[GGA-PBEsol] Pt2AgSe4 (space group I41/amd, #141), Ir_Pt defect, 1 out of 8: density of states within about 0.4 eV of the Fermi energy = 0.402 states/eV per atom
[r²SCAN] D022 VAl3, Ce_V defect, 1 out of 9: density of states within about 0.4 eV of the Fermi energy = 0.427 states/eV per atom, spin polarization around the Fermi energy = -27.84 %